Simulation summary

La6YCd in P4mm was studied in r²SCAN, where its magnetic moment equals 0.00 μB per atom.